First-principles data

An isolated sheet of Ga2 S1 Se1 was studied in DFT-HSE06, where its electron affinity equals 3.58 eV.
Within DFT-r2SCAN, a (1 0 0)-oriented Pb4 S2 Se1 Te1 surface (space group C2/m) (7.0 Å thick film) is found to have an electron affinity of 4.69 eV.
Within DFT-PBE, a (10-10)-oriented As2 B6 N3 P1 surface (space group P31m) (13.4 Å thick film) is found to have an electron affinity of 3.94 eV.
Within DFT-PBEsol, a (11-20)-oriented As2 Ga3 P1 surface (space group P3m1) (3.9 Å thick film) is found to have an electron affinity of 3.74 eV.
Within DFT-PBE, an isolated sheet of Bi1 Sb1 Se3 (space group R3m) (3-layer slab) (remark: doubtful) is found to have an electron affinity of 5.09 eV.
a (1 1 0)-oriented magnesium telluride surface (space group F-43m) (20.7 Å thick film) was studied in DFT-PBE, where its electron affinity equals 3.39 eV.
Within HSE06@PBE, a (0 1 0)-oriented S2 Se1 Zn3 surface (space group Imm2) (17.3 Å thick film) is found to have an electron affinity of 3.53 eV.
a (11-20)-oriented S3 Se2 Zn5 surface (space group R3m) (3.9 Å thick film) was studied in PBE+D3, where its electron affinity equals 2.73 eV.
a (11-20)-oriented As2 Cd1 Sr1 Zn1 surface (space group P3m1) (4.3 Å thick film) was studied in HSE06@PBE, where its electron affinity equals 3.03 eV.
Within DFT-PBEsol, the (11-20) surface of Al2NP (space group R3m) (3.4 Å film) is found to have an electron affinity of 3.11 eV.
Within DFT-PBE, a (11-20)-oriented As1 Ga2 N1 surface (space group R3m) (5.4 Å thick film) is found to have an electron affinity of 4.46 eV.
An isolated sheet of S1 Se1 Zr1 (space group P3m1) (2-layer slab) was studied in HSE06@PBE (remark: doubtful), where its electron affinity equals 4.85 eV.
Within DFT-PBE, a (10-10)-oriented mercury sulfide surface (space group P6_3mc) (7.2 Å thick film) is found to have an electron affinity of 4.61 eV.
A (11-20)-oriented film of Al4 As2 P1 Sb1 (thickness: approx. 8 Å, indexing: ordered cell, substitution: Bi for outermost Sb) was studied in DFT-PBE, where its electron affinity equals 4.08 eV.
Within DFT (LDA), a (110)-oriented film of zinc sulfide (around 10 angstroms thick, outermost sulfur swapped out for oxygen) is found to have an electron affinity of 4.65 eV.
Within DFT-PBEsol, a (10-10)-oriented wurtzite mercury telluride surface (12.0 Å thick film) is found to have an electron affinity of 4.46 eV. Experiment gives HgTe (F-43m) an electron affinity of 5.5 eV.
Within HSE06@PBE, a (11-20)-oriented Mg1 O2 Zn1 surface (space group P3m1) (4.9 Å thick film) is found to have an electron affinity of 3.25 eV.
A neutral selenium vacancy defect (Vac_Se) (6-fold site) in a sheet of Sb2 Se2 Te1 (biaxial strain ε_∥ = -1.5%, cell size 35 atoms) was studied in WC (remark: doubtful), where its electron affinity equals 4.72 eV.
Within WC, an isolated sheet of Br4 Pb1 Sn1 (space group C2/m) (number of layers: 1) is found to have an electron affinity of 4.28 eV.
Within DFT-r2SCAN, a (1 1 0)-oriented cubic strontium fluoride surface (4.1 Å thick film) is found to have an electron affinity of 0.75 eV.
a (1 0 0)-oriented Ir1 S1 Sb1 surface (space group Pmn2_1) (7.7 Å thick film) was studied in DFT-HSE06 (remark: doubtful: the step to a band edge, which was taken from another method's bands, may not hold here), where its electron affinity equals 4.90 eV.
A (11-20)-oriented film of Al1 N2 Sc1 (~8 Å thick ({110} of the parent cubic lattice), outermost Al replaced by Ga) was studied in DFT-PBE, where its electron affinity equals 3.14 eV.
The (11-20) surface of Ga4P2AsSb (space group R3m) (6.0 Å film) was studied in DFT-r2SCAN, where its electron affinity equals 4.85 eV.
A sheet of BP (space group P63/mmc) (1 layer) was studied in DFT-r2SCAN, where its electron affinity equals 4.16 eV.